First-principles data

[rev-vdW-DF2//r2SCAN+rVV10] hydroxylated bixbyite In2O3(111), with 3.4 bridging OH per nm², reaction O-H* + O-In(NMe2)2* → (O)2In(NMe2)* + HNMe2 (later ligand exchange; following O-H* + In(NMe2)3 → O-In(NMe2)2* + HNMe2; the grafted In is bonded to two O of the surface), 1.78 nm² cell (remark: not checked against measurements; other bonds change too): E_rxn to fully separated products = 1.87 eV, energy of desorption of the gaseous product = 1.93 eV
[RPBE//rev-vdW-DF2] the reaction Mo(PF3)* → Mo* + PF3* on Mo/Si-terminated tetragonal MoSi2(110) (remark: this method puts whole depositions too far uphill; a ligand is bound by another atom than usual): reaction energy with each species adsorbed separately = -0.02 eV
[r2SCAN+rVV10] α-cristobalite SiO2(101) with 4.9 single silanols per nm², reaction O-SiH(NMe2)2* + OH → O-SiH(NMe2)(OH)* + NMe2 (ligand's substitution by a radical; following O-H* + SiH(NMe2)3 → O-SiH(NMe2)2* + HNMe2; the grafted Si is bonded to one O of the surface), 1.63 nm² cell (remark: not checked against measurements): reaction energy from separated reactants to separated products = -1.55 eV, reaction energy at the best site found, after byproduct desorption and relative to the separated reactants = -1.64 eV, reaction energy from isolated reactants to adsorbed products (before desorption) = -2.28 eV, volatile by-product desorption energy = 0.73 eV
[rev-vdW-DF2//r2SCAN+rVV10] pristine Ir(111) surface, reaction MoCl4* → MoCl3* + Cl* (further dissociation; following MoCl5 → MoCl4* + Cl*; the grafted Mo is bonded to four Ir of the surface), slab model with a 1.02 nm² lateral cell (remark: not checked against measurements): energy change of the reaction = 0.02 eV
[RPBE//rev-vdW-DF2] Rh(cycloocta-1,5-diene)(C5H5)_ads + O_ads → Rh(cyclo[CCH2CH2CHCHCH2CH2CH])(C5H5)_ads + OH_ads on the (100) facet of rhodium, cod: 1,5-cyclooctadiene (remark: this method puts whole depositions too far uphill; an adsorbate's ring lies on the surface, and has nearly left its metal): reaction energy with each species adsorbed separately = -0.85 eV
[RPBE//rev-vdW-DF2] reaction HfCp2(NH)Cl* → HfCp2Cl* + NH* on Hf/N-terminated HfN(100) (remark: this method puts whole depositions too far uphill): reaction energy with each species adsorbed separately = 1.08 eV
[HSE06-D3(BJ)//r2SCAN+rVV10] clean GaN(10-10), etch step (*N)2(*NH)GaBr → the surface without it + GaBr(g) (GaBr leaving; once the site has reacted with 1 HBr), simulation box with 0.99 nm² in-plane area (remark: not checked against measurements): reaction energy (products separated) = 7.25 eV, desorption energy E_des of the volatile product = 3.60 eV
[RPBE//rev-vdW-DF2] reaction NiCp2* + H* → Ni(Cp)* + CpH* on Ni(111) (remark: this method puts whole depositions too far uphill): reaction energy with each species adsorbed separately = -1.00 eV